Calculated properties

| compound | space group | system | theory | remark | conduction band minimum below the vacuum level [eV] |
|---|---|---|---|---|---|
| (001)-oriented HfVO<sub>4</sub> surface | #14 | film thickness 9.7 Å | DFT-HSE06 | - | 4.6 |
| (11-20)-oriented RbGaSbH surface | #156 | film thickness 10.9 Å | DFT-HSE06 | - | 2.3 |
| (010)-oriented Ba<sub>2</sub>SiO<sub>2</sub>S<sub>2</sub> surface | #11 | film thickness 9.1 Å | DFT-PBEsol | - | 2.4 |
| Cd2CuP2O8 | P-1 | (001) surface, 6.5 Å film | DFT-r2SCAN | - | 5.1 |
| (010)-oriented ordered Cd<sub>0.5</sub>Zn<sub>0.5</sub>O surface | #33 | film thickness 13.7 Å | DFT-r2SCAN | - | 5.1 |
| HgSe | Pmmn | (001) surface, 6.4 Å film | PBEsol+D3 | - | 4.5 |
| K2TiF5 | Immm | (100) surface, 6.0 Å film | DFT-PBEsol | - | 1.5 |
| (001)-oriented CaBi<sub>2</sub>O<sub>4</sub> surface | #12 | film thickness 6.1 Å | vdW-DF3-opt2 | - | 3.6 |
| (110)-oriented Ba<sub>2</sub>SrSeO<sub>6</sub> surface | #225 | film thickness 5.9 Å | DFT-HSE06 | - | 2.3 |
| Mg2Pb3S3Se2 | R-3m | (11-20) surface, 4.0 Å film | DFT-PBEsol | - | 2.9 |
| CuIrS2 | P2/m | (100) surface, 17.7 Å film | MVS | - | 2.8 |
| (110)-oriented cubic calcium zirconium hexafluoride surface | #225 | film thickness 12.0 Å | OFR2 | - | 2.7 |
| (010)-oriented ordered Sn<sub>0.5</sub>Ge<sub>0.25</sub>Si<sub>0.25</sub> surface | #11 | d<sub>slab</sub> = 4.3 Å, hydrogen termination | DFT-PBEsol | - | 3.2 |
| (010)-oriented ordered GeS<sub>0.5</sub>Te<sub>0.5</sub> surface | #11 | film thickness 8.0 Å | DFT-PBEsol | - | 4.3 |
| (100)-oriented CsKPdH<sub>4</sub> surface | #119 | film thickness 9.1 Å | DFT-PBEsol | - | 1.9 |
| HBiSe<sub>2</sub>O<sub>6</sub> | - | neutral oxygen vacancy defect (site 4 of 6) in a sheet, cell size N<sub>atoms</sub> = 30 | DFT-r2SCAN | doubtful | 2.4 |